Simulation summary

Within rSCAN, Hg3CdS4 in P-43m is found to have an E_form of -0.35 eV atom⁻¹.
Within GGA-PBEsol, TiHfSi2S8 in I-4m2 is found to have an E_form of -0.95 eV atom⁻¹.
Within r²SCAN, CaPbTe2 in P4/mmm is found to have an E_form of -1.21 eV atom⁻¹.
Within MS-PBEl, Sr2BaBPO3 in P63mc is found to have an E_form of -2.32 eV atom⁻¹.
Y2Pd2PBiO2 in P4mm was studied in optB88-vdW (remark: doubtful: it includes the strain energy of another functional's geometry), where its E_form equals -1.92 eV atom⁻¹.
Within LDA, BaZn2GeGa in I4mm is found to have an E_form of -0.41 eV atom⁻¹.
Within PET-OMat-S+D3(BJ) (machine-learned potential), half-Heusler BiFeNb is found to have an E_form of 0.04 eV atom⁻¹.
Within vdW-DF-cx, MnFe2Si in Fm-3m is found to have an E_form of -0.39 eV atom⁻¹.
Within PET-OMAD-S (machine-learned potential), MgCa4Te5 in R-3m is found to have an E_form of -1.49 eV atom⁻¹.
Within SOGGA, W3Ta in P4/mmm is found to have an E_form of -0.09 eV atom⁻¹.
SnSiGe3O9 in C2 was studied in MACE-MPA-0 (machine-learned potential), where its E_form equals -1.93 eV atom⁻¹.
Within r²SCAN, Zr3TiTa4Si4 in Amm2 is found to have an E_form of -0.70 eV atom⁻¹.